Computed values

PBEsol predicts that CaSrFeBiO6 [F-43m] (at 4 GPa) has a density of electronic states g(E) within roughly 0.2 eV on either side of the Fermi level of 0.336 states/eV per atom, a spin polarization near EF of -82.17 % and a maximum spin magnetic moment on a single atom of 2.208 Bohr magnetons.
PBEsol gives Co2ZrSi6 [Immm, orthorhombic] a density of electronic states g(E) within roughly 0.2 eV on either side of the Fermi level of 0.230 states/eV per atom.
optB86b-vdW predicts that A15 Mo3Os (+2.4% (001) biaxial strain) has a density of electronic states g(E) within roughly 0.2 eV on either side of the Fermi level of 1.098 states/eV per atom, a ΔE vs. the undeformed cell of 30.05 meV per atom and a half-trace of the in-plane stress tensor (compression negative) of 12.57 GPa.
r²SCAN gives TiNiSi2 [Pmn21, orthorhombic] a density of electronic states g(E) within roughly 0.2 eV on either side of the Fermi level of 0.335 states/eV per atom.
RPBE predicts that FePtCo6 [P4/mmm, tetragonal] has a density of electronic states g(E) within roughly 0.2 eV on either side of the Fermi level of 1.125 states/eV per atom, a spin polarization near EF of -69.42 % and a maximum spin magnetic moment on a single atom of 2.582 Bohr magnetons.
WC gives Ni4AuCuSn2 [Amm2, orthorhombic] (uniaxially strained by -0.5% along [100]) a density of electronic states g(E) within roughly 0.2 eV on either side of the Fermi level of 0.590 states/eV per atom.
r²SCAN predicts that PtPd2NiSi4 [P4mm] (remark: doubtful: the k-mesh, or the interpolation on it, may be too coarse) has a density of electronic states g(E) within roughly 0.2 eV on either side of the Fermi level of 0.248 states/eV per atom.
LDA gives SnTiMoSe6 [Cm, monoclinic] (remark: doubtful) a density of electronic states g(E) within roughly 0.2 eV on either side of the Fermi level of 0.432 states/eV per atom.
rSCAN predicts that ordered Hf0.25Zr0.25Ti0.5Si [Pmmm, orthorhombic] has a density of electronic states g(E) within roughly 0.2 eV on either side of the Fermi level of 0.521 states/eV per atom.
PBE gives a two-dimensional crystal of Ta2SiS2 a density of electronic states g(E) within roughly 0.2 eV on either side of the Fermi level of 0.334 states/eV per atom and an average in-plane Young's modulus of the sheet of 117.0 N/m.
PBE gives Sr [Im-3m, cubic] (-0.8% (001) biaxial strain) a density of electronic states g(E) within roughly 0.2 eV on either side of the Fermi level of 1.137 states/eV per atom.
r2SCAN+rVV10 predicts that PtGe [R-3m] (on the lattice of SnGe) has a density of electronic states g(E) within roughly 0.2 eV on either side of the Fermi level of 1.291 states/eV per atom and a ⟨vF⟩ of 2.680 10⁵ m/s.
LDA+SOC gives SiGa [I-4m2, tetragonal] a density of electronic states g(E) within roughly 0.2 eV on either side of the Fermi level of 0.407 states/eV per atom and a ⟨vF⟩ of 11.91 10⁵ m/s.
LDA gives LaIrGe3 [I4mm, tetragonal] a density of electronic states g(E) within roughly 0.2 eV on either side of the Fermi level of 0.292 states/eV per atom.
PBE predicts that ZrVC2 [R-3m, rhombohedral] (uniaxial [11-20] strain of -3.6%, laterally clamped) has a density of electronic states g(E) within roughly 0.2 eV on either side of the Fermi level of 0.432 states/eV per atom, a ⟨vF⟩ of 4.076 10⁵ m/s, a ΔE vs. the undeformed cell of 22.90 meV per atom and a longitudinal stress in uniaxial tension (+) or compression (−) of -19.15 GPa.
optB88-vdW gives PtReSe4 [P2/m] a density of electronic states g(E) within roughly 0.2 eV on either side of the Fermi level of 0.669 states/eV per atom.